Crystal  Space group  Case  Functional  Remark  Result
alpha-quartz SiO2  P3221  interstitial Pt, charge +1, spin 1/2, about C2 symmetry  r2SCAN on HSE06 geometries  -  net spin on all the O atoms 0.23 electrons; net spin on all the Pt atoms 0.76 electrons; net spin on all the Si atoms 0.00 electrons
amorphous InGaZnO4 (cooled at 270 K/ps)  -  O atom (neighbours Ga at 1.81 Å (which has 4 O), Ga at 1.82 Å (4 O), Zn at 2.00 Å (4 O); 2.37 Å from the defect) at an O vacancy (charge +2; the missing O was bonded to 1 In, 1 Ga and 1 Zn; nearest metals Zn at 2.0 Å, In at 2.3 Å, Ga at 2.5 Å, Zn at 3.1 Å and In at 3.3 Å)  LAK on r2SCAN geometries  such values missed their lab check; a learned potential made the glass  quadrupole coupling C_Q of ¹⁷O 4.79 MHz; field-gradient asymmetry η 0.53
hydroxylated m-HfO2(-111) slab with 2.3 singly coordinated and 2.3 bridge-bonded OH groups per nm² of surface  -  C atom (bonded to O and Ru; one of 3 alike) of intact adsorbed tricarbonyl(1,3-cyclohexadiene)ruthenium, θ = 0.76 nm⁻²  r2SCAN+rVV10  -  bond length C-O 1.15 Å; bond length C-Ru 1.90 Å; height above the adsorbate-free surface's top heavy atom 1.3 Å